{"compound": "CoNi3Au2Cu2N2", "space_group": "Fmmm", "method": "DFT (LDA)", "remark": "doubtful: it includes the strain energy of another functional's geometry", "enthalpy of mixing ΔH_mix from the P4/mmm end members Ni2AuCuN and Co2AuCuN [meV/atom]": 6.676}
{"compound": "PbO", "space_group": "P6_3mc", "system": "sheet, number of layers: 4", "method": "DFT (r2SCAN)", "directionally averaged hole effective mass (harmonic mean) [m₀]": 2.617}
{"compound": "Sr3CaAl8", "space_group": "P3m1", "system": "neutral Al vacancy (site 1 of 4), 36-atom cell, from the pure elements", "method": "DFT (r2SCAN)", "E_form [eV]": 1.32}
{"compound": "Ni4CuIn", "space_group": "F-43m", "system": "Ag substituting for Ni, 1 in 16", "method": "vdW-DF", "remark": "not the ground state; doubtful: it includes the strain energy of another functional's geometry", "ΔE_sub [eV]": 1.08}
{"compound": "YInSnBr6", "space_group": "P312", "system": "(11-20) surface, 14.8 Å film", "method": "hybrid DFT (HSE06)", "VBM depth below vacuum [eV]": 6.43}
{"compound": "InMnF3", "space_group": "C2/m", "system": "(100) surface plane, 10.8 Å thin film", "method": "DFT (PBEsol)", "remark": "not the ground state", "calculated E_gap [eV]": 1.34}
{"compound": "Ca2Ir4ZnGe3", "space_group": "C222", "method": "DFT (r2SCAN)", "cell parameter a [angstrom]": 5.903, "b [angstrom]": 5.907, "unit cell dimension c [angstrom]": 10.23}
{"compound": "AgGa7", "space_group": "Fm-3m", "system": "neutral H interstitial, 32-atom host supercell, Ag-rich regime", "method": "DFT (PBEsol)", "E_form [eV]": 0.65}
{"compound": "BaZnSn", "space_group": "P63/mmc", "system": "(11-20) surface, 9.3 Å film", "method": "r2SCAN+SOC", "remark": "doubtful: it includes the strain energy of another functional's geometry", "surface energy per unit area [J/m^2]": 0.72}
{"compound": "Ru4Al3B2", "space_group": "P4/mmm", "system": "neutral Al vacancy (next to 4 Al, 2 B and 8 Ru), simulation box of 36 atoms", "method": "DFT (LDA)", "DOS near EF (about ±0.4 eV) [states/eV per atom]": 0.417}
{"compound": "PuSe", "space_group": "Fm-3m", "system": "W substituting for Pu, 1 in 16", "method": "DFT (r2SCAN)", "ΔE_sub [eV]": 8.03}
{"compound": "Y8CSe3S4", "space_group": "R-3m", "system": "neutral Se vacancy, 32-atom simulation cell, with respect to the elemental phases", "method": "hybrid DFT (HSE06)", "remark": "doubtful: it includes the strain energy of another functional's geometry", "E_form [eV]": 4.10}
{"compound": "Cs2AgAuCl2Br4", "space_group": "I4/mmm", "system": "(100) surface plane, 11.3 Å thin film", "method": "PET-OMat-S+D3(BJ) (machine-learned potential)", "surface energy per unit area [J/m^2]": 0.21}
{"compound": "CoPt2Cu", "space_group": "R3m", "system": "(11-20) surface plane, 5.3 Å thin film", "method": "DFT (PBEsol)", "net magnetic moment μ [μB/atom]": 0.62}
{"compound": "Y2Rh2Au", "space_group": "P4/mbm", "system": "(100) surface plane, 7.1 Å thin film", "method": "hybrid DFT (HSE06)", "remark": "doubtful: it includes the strain energy of another functional's geometry", "surface energy per unit area [J/m^2]": 1.45}
{"compound": "Ca5Ir3O12", "space_group": "P-62m", "system": "Co substitutional on Ir, sublattice concentration 1/6", "method": "hybrid DFT (HSE06)", "remark": "doubtful: the cells may be in different spin or electronic states, so their differences needn't come from the stated change", "ΔE_sub [eV]": -3.62}